DFT results

| Compound | Space group | Method | Result |
|---|---|---|---|
| AlFeRh₂ | Fm3̄m | r2SCAN meta-GGA | magnetic moment 1.1 μB per atom |
| Ru₃Pa₂Ge | R3̄m | r2SCAN meta-GGA | cell volume per atom 17 Å^3/atom |